DFT results

| Crystal | Symmetry | System | Theory | Remark | Result |
|---|---|---|---|---|---|
| tetragonal Ti2PtAu | P4/mmm | - | MACE-MPA-0 (machine-learned potential) | without LO-TO splitting | ω_max(Γ) 232 cm^-1 |
| cubic MgZrNi2 | Fm-3m | - | r²SCAN+rVV10 | - | near-Fermi-level density of states (DOS, window half-width ≈ 0.2 eV) 0.684 states/eV per atom; mean Fermi speed 4.864 10⁵ m/s |
| tetragonal ordered AlAs0.8Sb0.2 | I-4 | uniaxial strain ∥ [001]: +0.8% | PET-MAD-S 1.6 (machine-learned potential) | - | volume per atom 24.2 Å³/atom |
| rhombohedral Al3ScO6 | R-3 | - | PBEsol | - | total (electronic + ionic) dielectric constant 34.8 |
| LiNbO3-type LiTaO3 | - | uniaxial strain ∥ [0001]: +1.5% | PET-OMat-S (machine-learned potential) | without LO-TO splitting | ω_max(Γ) 881 cm^-1 |
| tetragonal AuAgIn4 | P4/mmm | - | r2SCAN | - | near-Fermi-level density of states (DOS, window half-width ≈ 0.4 eV) 0.322 states/eV per atom |
| hexagonal Hf2ZrVN4 | P-6m2 | - | HSE06 | - | volume per atom 10.9 Å³/atom |
| cubic ZrV4W | F-43m | - | r²SCAN+SOC | - | near-Fermi-level density of states (DOS, window half-width ≈ 0.2 eV) 1.396 states/eV per atom |
| Yb6NbO12 | R-3 | on the lattice of Y6NbO12 | r2SCAN | - | min. optical phonon freq. at Γ (imag. as negative) 85.77 cm^-1 |
| trigonal ZrWS2Te2 | P3m1 | - | optB88-vdW | - | volume per atom 24.2 Å³/atom |
| wurtzite CdS | - | uniaxial strain ∥ [1-100]: -2.25% | PET-OMAD-S (machine-learned potential) | - | E_strain 1.827 meV/atom; uniaxial stress (tension positive) -1.029 GPa |
| monoclinic Y4BNS2 | P2/m | - | PET-OMat-S (machine-learned potential) | - | volume per atom 19.1 Å³/atom |
| CuNiIn3 | P3m1 | on the lattice of PdNiIn3 | r2SCAN | - | near-Fermi-level density of states (DOS, window half-width ≈ 0.2 eV) 0.249 states/eV per atom; intraband plasma frequency ωp (isotropic average) 5.590 eV; ωp (basal plane) 5.986 eV; Drude plasma energy ħω_p along the c axis 4.700 eV; ρ × λ (directional average) 16.44 10⁻¹⁶ Ω m²; ab-plane ρ × λ 14.65 10⁻¹⁶ Ω m² |
| tetragonal CaLa2Zn | P4/mmm | - | OFR2 | - | volume per atom 32.5 Å³/atom |
| InGa3Te3Se | P3m1 | +1.5% biaxial strain in the (0001) plane | r²SCAN+D3(BJ) | - | volume per atom 30.9 Å³/atom |
| Lu3TeS2 | P-3m1 | - | PBEsol | without LO-TO splitting | ω_max(Γ) 304 cm^-1 |